HSE predicts that an O vacancy near the interface of the (001) face of monoclinic HfO₂ on amorphous SiO₂ (6.0 Å into the amorphous SiO2 from interface 1, total charge 0, reaction: Si-Si + HF → Si-F + H-Si) (remark: one path at one site in one model; not checked against measurements) has an energy of the initial state with respect to the neutral site plus free HF of -0.11 eV, a transition-state energy relative to the isolated neutral site and gas-phase HF of 1.80 eV and a final-state energy on the reaction path, measured from the unreacted neutral site and isolated HF of -1.04 eV. HSE predicts that a normal Ge-Ge bond close to the Ge(001)/GeO₂ interface in model 2 (0.0 Å into the Ge from interface 1, total charge 0, reaction: Ge-Ge + HF → Ge-F + H-Ge) (remark: one path at one site in one model; may include a change elsewhere in the stack; not checked against measurements) has an energy of the initial state with respect to the neutral site plus free HF of -0.09 eV and a transition-state energy relative to the isolated neutral site and gas-phase HF of 1.86 eV. HISS gives a regular Si-O bond near the interface of SiO₂-covered polar 4H-SiC faces (model 3) (0.2 Å into the amorphous SiO2 from interface 1, the Si face, (0001), of 4H-SiC against SiO2, total charge 0, reaction: Si-O + HF → Si-F + H-O) (remark: one path at one site in one model; not checked against measurements) an energy of the initial state with respect to the neutral site plus free HF of 0.00 eV, a transition-state energy relative to the isolated neutral site and gas-phase HF of 0.81 eV and a final-state energy on the reaction path, measured from the unreacted neutral site and isolated HF of -0.86 eV. RPBE predicts that a regular Si-O bond in the near-interface region of SiO₂ on the (001) surface of Si₀.₇₅Ge₀.₂₅ strained to Si (0.6 Å into the Si0.75Ge0.25 from interface 1, total charge 0, reaction: Si-O + HF → Si-F + H-O) (remark: one path at one site in one model; not checked against measurements) has an energy of the initial state with respect to the neutral site plus free HF of 0.56 eV, a transition-state energy relative to the isolated neutral site and gas-phase HF of 1.52 eV and a final-state energy on the reaction path, measured from the unreacted neutral site and isolated HF of 1.26 eV. HSE gives a regular Hf-O bond near the interface of HfO2 on Si(001) (1.7 Å into the amorphous HfO2 from interface 1, the upper (001) face of Si against HfO2, total charge 0, reaction: among the atoms of Hf-O + HF, a step that breaks Si-O, O-Hf, O-H and Hf-F and forms Si-F, O-H and O-Hf) (remark: one path at one site in one model; not checked against measurements) an energy of the initial state with respect to the neutral site plus free HF of -0.62 eV and a final-state energy on the reaction path, measured from the unreacted neutral site and isolated HF of 0.83 eV.